Task: estimate the r2SCAN result for Ge$_{3}$Se$_{4}$ (0 0 1) in C2/m (top layer Ge, then Se and, on the other side, top layer Se, then Ge).
Answer: mean E$_{surf}$ 0.17 J/m2 and tensile surface stress averaged over both faces and all in-plane directions 0.5 N/m

Task: estimate the r2SCAN result for the (100) surface of tetragonal perovskite TiSnO3 in P4mm (ending in TiO2 over SnO and, on the other side, ending in SnO over TiO2).
Answer: mean E$_{surf}$ 0.74 J/m2 and tensile surface stress averaged over both faces and all in-plane directions 1.7 N/m

Task: estimate the r2SCAN result for the (001) surface of SnGe3 in P-4m2 (ending in Sn over Ge and, on the other side, ending in Ge over Ge and Ge).
Answer: mean E$_{surf}$ 0.92 J/m2 and tensile surface stress averaged over both faces and all in-plane directions 0.7 N/m

Q: What does r2SCAN give for the (001) surface of La12MgIn3 in P4/mmm (ending in 2 La over LaIn, 2 La, LaIn, 2 La and LaIn and, on the other side, ending in LaMg over 2 La)?
A: The mean E$_{surf}$ is 0.76 J/m2 and the tensile surface stress averaged over both faces and all in-plane directions is 0.4 N/m.

Task: estimate the r2SCAN result for Al$_{2}$CS (1 0 1) in I$\bar{4}$2d (top layer a half layer of S, then Al).
Answer: mean E$_{surf}$ 1.79 J/m2 and tensile surface stress averaged over both faces and all in-plane directions 0.1 N/m

Task: estimate the r2SCAN result for the (001) surface of La11Y5O24 in C2 (ending in LaO2 over LaYO2, LaO2, LaO2, Y2O2, LaO2, LaO2 and La2O and, on the other side, ending in LaO2 over Y2O2, LaO2 and LaO2).
Answer: mean E$_{surf}$ 0.98 J/m2, height of occupied surface states above the valence-band maximum (VBM) 0.16 eV, bulk CBM minus lowest unoccupied surface-state energy 0.27 eV and tensile surface stress averaged over both faces and all in-plane directions 0.1 N/m

Q: What does r2SCAN give for Na$_{2}$ZnCl$_{4}$ (0 1 0) in Pnma (top layer a half layer of Na, then Cl)?
A: The mean E$_{surf}$ is 0.25 J/m2, the height of occupied surface states above the valence-band maximum (VBM) is 0.68 eV and the tensile surface stress averaged over both faces and all in-plane directions is 0.0 N/m.

Task: estimate the r2SCAN result for the (011) surface of Zr3NiIr2GaAl2 in Amm2 (ending in half a plane of Ga over ZrNiAl and, on the other side, ending in half a plane of Ga over Ir).
Answer: mean E$_{surf}$ 2.10 J/m2 and tensile surface stress averaged over both faces and all in-plane directions 0.9 N/m

Task: estimate the r2SCAN result for SrMg$_{9}$Ga$_{3}$ (0 1 0) in C2/m (top layer SrMgGa, then 2 Mg and, on the other side, top layer 2 Mg, then 2 Mg and 2 Ga).
Answer: mean E$_{surf}$ 0.79 J/m2 and tensile surface stress averaged over both faces and all in-plane directions 1.0 N/m

Q: What does r2SCAN+rVV10 give for GaSb (3 1 1) (top layer Ga, then Sb and, on the other side, top layer Sb, then Ga)?
A: The mean E$_{surf}$ is 0.77 J/m2 and the tensile surface stress averaged over both faces and all in-plane directions is 0.5 N/m.

Q: What does r2SCAN give for the (01-12) surface of Y2Mg17 in R-3m (ending in Mg (out of 3 Mg) over 3 Mg and 3 Mg and, on the other side, ending in 2 Mg (out of 3 Mg) over 3 Mg and 3 Mg)?
A: The mean E$_{surf}$ is 0.88 J/m2 and the tensile surface stress averaged over both faces and all in-plane directions is 0.5 N/m.

Q: What does r2SCAN give for TiCr$_{3}$Al$_{2}$C$_{2}$ (0001) in P3m1 (top layer Al, then Cr and C and, on the other side, top layer Ti, then C)?
A: The mean E$_{surf}$ is 2.34 J/m2 and the tensile surface stress averaged over both faces and all in-plane directions is 1.3 N/m.

Q: What does r2SCAN give for the (111) surface of BaIrP in P213 (ending in Ir over 3 P and, on the other side, ending in Ba over P)?
A: The mean E$_{surf}$ is 1.04 J/m2 and the tensile surface stress averaged over both faces and all in-plane directions is 0.2 N/m.

Task: estimate the r2SCAN result for the (001) surface of BaPt2Sn2 in P21/m (ending in half a plane of Ba over Pt and, on the other side, ending in half a plane of Ba over Sn).
Answer: mean E$_{surf}$ 0.84 J/m2 and tensile surface stress averaged over both faces and all in-plane directions 0.2 N/m

Q: What does r2SCAN give for the (001) surface of Sr2PdZn3Ga4 in P-4m2 (ending in Sr over Ga and, on the other side, ending in Zn over 2 Ga)?
A: The mean E$_{surf}$ is 1.05 J/m2 and the tensile surface stress averaged over both faces and all in-plane directions is 0.0 N/m.

Q: What does r2SCAN give for TlCu$_{6}$S$_{4}$ (1 0 2) in I4/mmm (top layer TlCu$_{2}$, then S and, on the other side, top layer S, then S and 4 Cu)?
A: The mean E$_{surf}$ is 0.36 J/m2 and the tensile surface stress averaged over both faces and all in-plane directions is 0.1 N/m.